First-principles data

* 4H-SiC (P6₃mc, #186), Ag(Si) defect, 4H polytype, charge -2, spin 1/2, on the hexagonal site of Si, about C1 symmetry, nucleus: C with 3 Si at 1.81 to 1.83 Å and 1 Ag at 2.14 Å, 3.44 Å from the atom with the most spin: DD-PBE0 on HSE06 geometries isotropic ¹³C hyperfine coupling a 25.6 MHz, axial ¹³C hyperfine coupling b (A∥ = a + 2b) 22.3 MHz, net spin on the atom (in its Voronoi cell) 0.226 electrons
* monoclinic HfO2 (P21/c), C on O's site next to Nb on Hf's site, charge -2, spin 1/2, on the O site with 4 Hf at a mean 2.20 Å, about C1 symmetry, nucleus: C with 1 Nb at 1.99 Å and 3 Hf at 2.15 to 2.20 Å, part of the defect, 1.99 Å from the atom with the most spin: PBEsol on HSE06 geometries isotropic ¹³C hyperfine coupling a -9.64 MHz, axial ¹³C hyperfine coupling b (A∥ = a + 2b) -2.67 MHz, net spin on the atom (in its Voronoi cell) 0.014 electrons
* zinc-blende GaAs (F-43m), C on As's site next to Ga on As's site, charge 0, spin 1/2, about Cs symmetry, nucleus: C with 4 Ga at 1.98 to 2.07 Å, part of the defect, 4.34 Å from the atom with the most spin: r²SCAN on HSE06 geometries (remark: probably depends on the cell's size; in a test radical the isotropic part was over 25% off the all-electron value) isotropic ¹³C hyperfine coupling a -1.02 MHz, axial ¹³C hyperfine coupling b (A∥ = a + 2b) 0.23 MHz
* diamond (C), Ag(C) defect, charge -2, spin 1/2, about Cs symmetry, nucleus: C with 4 C at 1.52 to 1.55 Å, 2.31 Å from the atom with the most spin: DD-PBE0 on HSE06 geometries isotropic ¹³C hyperfine coupling a 29.1 MHz, axial ¹³C hyperfine coupling b (A∥ = a + 2b) 2.90 MHz, net spin on the atom (in its Voronoi cell) 0.025 electrons
* diamond-cubic Ge (Fd-3m), C on Ge's site next to a vacancy of Ge, at the measured lattice, charge -2, spin 1, about Cs symmetry, nucleus: C with 3 Ge at 1.99 to 2.00 Å, part of the defect and with the most spin: HSE isotropic ¹³C hyperfine coupling a 49.3 MHz, axial ¹³C hyperfine coupling b (A∥ = a + 2b) 26.4 MHz, net spin on the atom (in its Voronoi cell) 0.619 electrons, net s spin on the atom (in its PAW sphere) 0.024 electrons, net p spin on the atom (in its PAW sphere) 0.307 electrons